{"compound": "oxygen vacancy near the interface of nitridation-treated SiO2 on the polar surfaces of 4H-SiC", "system": "1.5 Å into the amorphous SiO2 film, measured from interface 2 (C-polar (000-1) surface of 4H-SiC in contact with nitrided SiO2), site with 2-fold coordination to Si", "method": "r2SCAN", "remark": "one site in one model; the same calculation in HSE06 missed its lab check", "transition level above valence band of 4H-SiC (+2/0) [eV]": 0.21}